BaMn2Sb2 in I4/mmm, (101) surface, slab thickness = 8.4 Å; DFT (r2SCAN) (remark: not the ground state); DOS near E_F (about ±0.2 eV): 0.405 states/eV per atom; spin polarisation in the vicinity of the Fermi level: -7.94 %; maximum atom-resolved spin moment: 3.511 Bohr magnetons
ordered Hg0.2Mg0.8S in Cm, P on the S site (site 2 of 5), 1 of 15 replaced; DFT-PBEsol (remark: doubtful: the moment doesn't fit the electron count, so bands are partly filled on this k-mesh); calculated widest gap in the density of states around E_F: 1.221 eV; calculated electronic gap between occupied and empty levels: 0.000 eV